Calculated properties

[RPA@r²SCAN] rhombohedral NaLiMgCoF6 (#146): energy of mixing from Li2MgCoF6 and Na2MgCoF6 in the R3 structure = 22.94 meV/atom